Simulation summary

Calculations on the etch step (*Si)2(*SiCl)SiCl + HF(g) → (*Si)2SiClF + *SiHCl (HF breaking the Si-Si dimer bond) on Cl-terminated Si(100)-(2×1) (one Cl per dimer atom) (computational cell spanning 1.18 nm² in the surface plane) with HSE06-D3(BJ)//r²SCAN+rVV10 with a ωB97M-V cluster correction (remark: r2SCAN+rVV10 missed its lab check on barriers) yield an E_act (adsorbed reactants → TS) of 1.79 eV, a relative TS energy (separated reactants = 0) of 1.66 eV and a reverse barrier of 2.29 eV.
Calculations on B on Al's site next to interstitial N in wurtzite AlN in P63mc (charge +3) with r²SCAN (remark: such values missed their lab check) yield a N 1s binding energy shift relative to defect-free bulk in the initial-state approximation (single atom 3.8 Å from the defect centre) of 1.30 eV.